| Formula | Symmetry | Method | Near-Fermi-level density of states (DOS, window half-width ≈ 0.2 eV) [states/eV per atom] |
|---|---|---|---|
| CrNb₉ | #123 | BEEF-vdW | 1.466 |
| BiTaTe₄ | #12 | LAK | 0.251 |